Task: estimate the PBE result for PtCoOSe (R3m).
Answer: unit cell dimension a 3.139 Å, lattice parameter c 20.00 Å, density 10.19 g/cm3, mean nearest-neighbour distance 2.075 Å, shortest O–X distance (X in the first shell) 1.998 Å and distance from oxygen to the furthest atom in its first coordination sphere 2.059 Å

Q: What does LDA give for RuPtNi₂Ge₄ (Pm) (+1.5% biaxial strain in the (010) plane)?
A: The unit cell dimension a is 5.676 Å, the length of lattice vector b is 3.183 Å, the lattice parameter c is 6.210 Å, the density is 10.42 g/cm3, the mean nearest-neighbour distance is 2.379 Å and the shortest Pt–X distance (X in the first shell) is 2.441 Å.

Task: estimate the PBEsol result for Li₂ZrMoO₆ (R3).
Answer: unit cell dimension a 5.239 Å, lattice parameter c 14.06 Å, density 4.428 g/cm3 and mean nearest-neighbour distance 1.940 Å

Task: estimate the PBEsol result for Pd3AgCuIn (P-6m2) (at 2.5 GPa).
Answer: unit cell dimension a 4.401 Å, lattice parameter c 5.421 Å, density 11.06 g/cm3, mean nearest-neighbour distance 2.582 Å and mean distance between the Pd site and its first-shell neighbors 2.829 Å

Q: What does PBEsol give for Au₄Cu₅Sn₃ (P3m1)?
A: The unit cell dimension a is 4.511 Å, the lattice parameter c is 11.08 Å, the density is 12.43 g/cm3 and the mean nearest-neighbour distance is 2.704 Å.

When HoCo12B6 (R-3m) is measured, a = 9.41, c = 7.414 Å (SrNi12B6 type, 200 K).
Q: What does PBE give for HoCo₁₂B₆ (R3̄m)?
A: The unit cell dimension a is 9.374 Å and the lattice parameter c is 7.390 Å.

Task: estimate the PBEsol result for FeCo₃ (P4/mmm).
Answer: unit cell dimension a 2.459 Å, lattice parameter c 7.025 Å, density 9.094 g/cm3, mean nearest-neighbour distance 2.444 Å, shortest Co–X distance (X in the first shell) 2.439 Å and distance from cobalt to the furthest atom in its first coordination sphere 2.505 Å

Q: What does PBE give for Pb₆SeS₅ (C2/m)?
A: The unit cell dimension a is 7.401 Å, the length of lattice vector b is 12.82 Å, the lattice parameter c is 7.402 Å, the density is 7.433 g/cm3, the mean nearest-neighbour distance is 2.996 Å and the β angle of the conventional unit cell is 109.5 deg.